DFT results

## bare (100) surface of TiN, ordered monolayer of the thiol C6H6S (R-SH → RS* + ½ H2, R = phenyl), 3.74 molecules per nm², 1 per cell
r2SCAN+rVV10 on rev-vdW-DF2 geometries results
remark: not checked against measurements
per-molecule reaction energy ΔEr (from the uncoated surface and gaseous reactant, ΔEr < 0 favorable): -1.74 eV
surface work function prior to functionalisation: 2.80 eV